Computed values

Sr8Zr7RuO24 in P-1, (201) surface by r2SCAN meta-GGA → surface energy 1.34 J/m2
Sr2AlSbO6 in I4/m by r2SCAN meta-GGA → D_calc 5.94 g/cm3, E_compound − E_competing phases -28 meV per atom, cohesive energy 5.46 eV/atom
yttrium nickel arsenide (YNi2As2) in P4/nmm by r2SCAN meta-GGA → heat of formation -0.85 eV/atom
yttrium aluminum oxide (YAlO3) in P6_3cm, (11-20)-oriented surface by r2SCAN+rVV10 → valence band maximum below the vacuum level 5.78 eV
shimazakiite-4O (Ca2B2O5) by r2SCAN meta-GGA → heat of formation -3.07 eV/atom [observed: Ca2B2O5 (P21/c): formation enthalpy -2734.4 kJ/mol (298 K)]
In2GeTe in I-42d, compare: mixture by DFT-LDA → DFT-LDA bandgap Eg 0.00 eV
silver gallium aluminum sulfide (Ag2GaAlS4) in I-4 by r2SCAN meta-GGA → bulk modulus K 69 GPa
Ge64O in Cm, no spin by r2SCAN+rVV10 → heat of formation -0.02 eV/atom
K-Pt-Sn compound K2Pt2Sn in C2/c, neutral Sn vacancy (V_Sn) by r2SCAN+rVV10 → change in net magnetic moment per vacancy 0.00 μB
SrNiAl4 in Cmcm by r2SCAN meta-GGA → D_calc 3.78 g/cm3, E_compound − E_competing phases 76 meV per atom, cohesive energy 3.83 eV/atom, electronic DOS g(EF) 0.31 per eV per atom
titanium zinc nitride (Ti2ZnN) in R-3m by r2SCAN meta-GGA → D_calc 5.63 g/cm3, E_compound − E_competing phases 41 meV per atom, cohesive energy 5.04 eV/atom, electronic DOS g(EF) 0.61 per eV per atom
Y-Ag-Al compound YAgAl2 in Cmcm by r2SCAN meta-GGA → heat of formation -0.43 eV/atom
Mg2SiSe4 in I-4 by r2SCAN meta-GGA → magnetization M 0.00 μB per atom
yttrium scandium indium sulfide (YSc24In7S48) in R3 by r2SCANh → magnetization M 0.00 μB per atom
W2Si in I4/mcm, slab: large by RPBE → DFT (RPBE) adsorption energy for H* -0.75 eV, OH adsorption energy (RPBE) -1.117 eV, RPBE-calculated ΔE_ads(H) − ΔE_ads(OH) 0.36 eV
CaGeO3 in Cmcm by r2SCAN+rVV10 → D_calc 5.18 g/cm3, E_compound − E_competing phases 78 meV per atom, cohesive energy 5.46 eV/atom [observed: CaGeO3 (perovskite, Pnma): density 5.17 g/cm³]